First-principles data

We ran GGA-PBE on the neutral Se_S defect (site 1 of 6) in trigonal Mo1 S3 Se1 Ti1 [P3m1, no. 156] (supercell of 36 atoms) and found that its DOS within ~0.4 eV of EF is 0.271 states/eV per atom.

When Ni substituting for Si (8-fold site) in Ca5Si3 [Fmmm] (1 in 12) is calculated with GGA-PBE, the DOS within ~0.4 eV of EF is 0.479 states/eV per atom.

When the Ta_Na defect in monoclinic Ba1 Na1 P6 [Cm, no. 8] (1 in every 4 substituted) is calculated with GGA-PBEsol, the DOS within ~0.4 eV of EF is 0.295 states/eV per atom.

When cubic Hf1 Ir3 [Pm-3m, no. 221] is calculated with LAK, the DOS within ~0.4 eV of EF is 0.635 states/eV per atom.

We ran DFT-LDA on the Cu_Co defect in tetragonal As2 Ca1 Co2 [I4/mmm, no. 139] (with 25% copper) and found that its DOS within ~0.4 eV of EF is 0.675 states/eV per atom, its spin polarization ratio near the Fermi energy is -10.96 %, its total spin magnetic moment of the cell is 1.914 μ_B and its maximum atom-resolved spin moment is 0.688 μ_B.

When Co substituting for Cu in CaCuH3 [Pm-3m] (1 in 8) is calculated with GGA-PBE, the DOS within ~0.4 eV of EF is 0.123 states/eV per atom.

We ran GGA-PBE on the neutral O_i defect in cubic Bi1 Ca1 Hg1 [F-43m, no. 216] (supercell of 24 atoms) and found that its DOS within ~0.4 eV of EF is 0.451 states/eV per atom.

When the Al_Si defect (site 3 of 4) in orthorhombic ordered Hf0.5Ti0.5Si2 [Amm2, no. 38] (with 25% aluminum) is calculated with GGA-PBE, the DOS within ~0.4 eV of EF is 0.313 states/eV per atom.

We ran DFT-LDA on hexagonal S8 Ta1 W3 [P-6m2, no. 187] and found that its DOS within ~0.4 eV of EF is 0.175 states/eV per atom.

We ran DFT-LDA on trigonal Al1 Cu1 Ni1 [P3m1, no. 156] and found that its DOS within ~0.4 eV of EF is 0.577 states/eV per atom.

When the Li_Mg defect in trigonal Ga1 La1 Mg1 [P31m, no. 157] (1 in every 9 substituted) is calculated with r²SCAN+rVV10, the DOS within ~0.4 eV of EF is 0.423 states/eV per atom.

When As substituting for Te in WHfSe2Te2 [P-6m2] (1 in 8) is calculated with PBE+D3(BJ), the DOS within ~0.4 eV of EF is 0.475 states/eV per atom.

When beta1-NiZn [P4/mmm, no. 123] is calculated with MS2, the DOS within ~0.4 eV of EF is 0.358 states/eV per atom.

We ran r²SCAN on the Pt_Ni defect (9-fold site) in hexagonal Al5 Ni2 [P63/mmc, no. 194] (1 in every 8 substituted) and found that its DOS within ~0.4 eV of EF is 0.316 states/eV per atom.

We ran GGA-PBE on a neutral Sn vacancy in Pt6GaSn [P4/mmm] (32-atom cell) and found that its DOS within ~0.4 eV of EF is 0.643 states/eV per atom.

When the neutral V_N defect (next to 5 Hf and 1 Ti) in tetragonal ordered Hf0.4Ti0.6N [I4/mmm, no. 139] (supercell of 50 atoms) is calculated with GGA-PBEsol, the DOS within ~0.4 eV of EF is 0.392 states/eV per atom.

We ran GGA-PBEsol on monoclinic Pd1 Pt1 Si2 [P21/m, no. 11] and found that its DOS within ~0.4 eV of EF is 0.262 states/eV per atom.

We ran PBE+rVV10L on the Bi_As defect in tetragonal As2 Cu1 Ni1 Sr1 [I-4m2, no. 119] (1 in every 10 substituted) and found that its DOS within ~0.4 eV of EF is 0.420 states/eV per atom.

When orthorhombic B4 C2 Ni4 Th1 Y1 [Cmmm, no. 65] is calculated with r²SCAN, the DOS within ~0.4 eV of EF is 0.459 states/eV per atom and the E_mix (ref. ThNi2B2C and YNi2B2C, both I4/mmm) is 8.194 meV atom⁻¹.

When orthorhombic titanium monosilicide (TiSi) [Cmmm, no. 65] is calculated with GGA-PBE, the DOS within ~0.4 eV of EF is 0.622 states/eV per atom.

When rhombohedral Ni3 Pt1 Si4 [R3, no. 146] is calculated with GGA-PBEsol, the DOS within ~0.4 eV of EF is 0.393 states/eV per atom.

When WC-type zirconium monotelluride is calculated with r²SCAN, the DOS within ~0.4 eV of EF is 0.231 states/eV per atom.

We ran PW91 on Ti substituting for Mo in MoRu2Co [P4/mmm] (25% Ti) and found that its DOS within ~0.4 eV of EF is 0.989 states/eV per atom.

When cubic Os1 Ru1 Ti2 [Fm-3m, no. 225] is calculated with GGA-PBEsol, the DOS within ~0.4 eV of EF is 0.260 states/eV per atom, the orientationally averaged unscreened plasma frequency is 4.573 eV, the direction-averaged ρλ is 17.22 10⁻¹⁶ Ω m² and the E_mix (ref. TiOs and TiRu, both Pm-3m) is -2.402 meV atom⁻¹.